Sc5O6 in C2/m was studied in DFT-r2SCAN, where its C46 equals 24.0 GPa.
Within DFT-r2SCAN, Ca2ZnP2 in Cmc21 is found to have a C44 of 34.7 GPa, a C55 of 47.6 GPa and a C66 of 45.4 GPa.
C28H24CoN4O10 in P-1 was studied in r2SCAN+rVV10, where its C45 equals 3.8 GPa, its C46 equals -2.5 GPa and its C56 equals 0.5 GPa.
Within DFT-r2SCAN, Ag4Y3Si4 in Immm is found to have a C11 of 184 GPa, a C12 of 70.6 GPa, a C13 of 52.3 GPa, a C22 of 169 GPa, a C23 of 61.0 GPa and a C33 of 195 GPa.
Sn3Ru4Sc in I4/mmm was studied in DFT-r2SCAN, where its C11 equals 331 GPa, its C12 equals 129 GPa, its C13 equals 120 GPa, its C33 equals 339 GPa, its C44 equals 98.5 GPa and its C66 equals 110 GPa.
Within DFT-r2SCAN, ZnCa in Cmcm is found to have a C11 of 39.6 GPa, a C12 of 29.5 GPa, a C13 of 28.2 GPa, a C22 of 44.7 GPa, a C23 of 28.7 GPa and a C33 of 60.6 GPa.
Sc6As2P3Te in C2/m was studied in DFT-r2SCAN, where its C44 equals 84.7 GPa, its C55 equals 57.4 GPa, its C66 equals 53.9 GPa, its C15 equals 14.7 GPa, its C25 equals -8.0 GPa and its C35 equals -6.8 GPa.
Within DFT-r2SCAN, La2Pd2Pt6Sb in Amm2 is found to have a C44 of 37.5 GPa, a C55 of 57.1 GPa and a C66 of 15.8 GPa.